Simulation summary

| Formula | Symmetry | Case | Method | Result |
|---|---|---|---|---|
| CGe₆Sn | Pm, #6 | - | DFT (LDA) | N(E) within ~0.4 eV of EF 0.161 states/eV per atom |
| In₂La₃ | Immm, #71 | - | WC | N(E) within ~0.4 eV of EF 1.071 states/eV per atom |
| Cu₂Nb₆NiPt₃ | C2/m, #12 | - | vdW-DF2 | N(E) within ~0.4 eV of EF 0.837 states/eV per atom; excess enthalpy over a mechanical mixture of P4/mmm Nb₂PtNi and P4/mmm Nb₂PtCu -0.962 meV per atom |
| Au₄La₅YZn₂ | I4mm, #107 | - | DFT-r2SCAN | N(E) within ~0.4 eV of EF 0.805 states/eV per atom |
| F₂KN₄Rb₃ | Cm, #8 | - | AM05 | N(E) within ~0.4 eV of EF 0.414 states/eV per atom |
| In2Ga3P3Te3 | Pmm2 | - | DFT-PBEsol | N(E) within ~0.4 eV of EF 0.112 states/eV per atom; largest normal-mode wavenumber at the simulation cell's Brillouin-zone center 359.8 1/cm |
| NiY | P2₁/m, #11 | - | DFT (LDA) | N(E) within ~0.4 eV of EF 0.774 states/eV per atom |
| Ca₂La₂Zn | Cmcm, #63 | - | r²SCAN+SOC | N(E) within ~0.4 eV of EF 1.072 states/eV per atom; excess enthalpy over a mechanical mixture of I4/mmm Ca₄Zn and I4/mmm La₄Zn 44.16 meV per atom |
| NbSe₄Y | C2/c, #15 | biaxially strained by -1% in the (010) plane | r²SCAN+SOC | N(E) within ~0.4 eV of EF 0.080 states/eV per atom |
| Al₂As₂GaN | Imm2, #44 | - | DFT-PBEsol | N(E) within ~0.4 eV of EF 0.050 states/eV per atom |
| Cu₃Hf₂In₆La | C2/m, #12 | - | SOGGA | N(E) within ~0.4 eV of EF 0.468 states/eV per atom |
| AuMgSi₂Sr | F222, #22 | - | optPBE-vdW | N(E) within ~0.4 eV of EF 0.243 states/eV per atom |